Calculations on monoclinic Gd₂O₃ (40-1) (space group C2/m) with r2SCAN meta-GGA yield an E_surf of 1.09 J/m^2.
Calculations on SnMn₃ (210) (space group Fm-3m) with r2SCAN meta-GGA (remark: perhaps lowered by a distortion) yield an E_surf of 1.13 J/m^2.
With DFT (PBEsol), we obtain for CuGe₂As₃ (13-1) (space group Cc) an E_surf of 0.70 J/m^2.
Calculations on AlMnSm₃S₇ (21-31) (space group P6₃) with r2SCAN meta-GGA yield an E_surf of 0.76 J/m^2.
Calculations on the (102) surface of Nb5Si3 (space group I4/mcm) with r2SCAN meta-GGA yield an E_surf of 2.55 J/m^2.
Calculations on the (10-10) surface of Ca4RuO6 (space group R-3c) with r2SCAN meta-GGA yield an E_surf of 1.24 J/m^2.
Calculations on MgGeO₃ ilmenite (0001) with r2SCAN+rVV10 yield an E_surf of 1.35 J/m^2.
With r2SCAN meta-GGA, we obtain for AlHg₂CuS₄ (101) (space group I-4) (remark: perhaps lowered by a distortion) an E_surf of 0.48 J/m^2.
Calculations on the (321) surface of tetragonal Mn2B (space group I4/mcm) with r2SCAN meta-GGA yield an E_surf of 2.71 J/m^2.
Calculations on the (01-18) surface of HgPb2Sb2 (space group R-3m) with r2SCAN+rVV10 yield an E_surf of 0.52 J/m^2.
With r2SCAN+rVV10, we obtain for the (01-11) surface of Bi4Ga2S9 (space group P-3c1) an E_surf of 0.28 J/m^2.
With r2SCAN+rVV10, we obtain for CuHf₂Si₄ (021) (space group Cmcm) an E_surf of 2.12 J/m^2.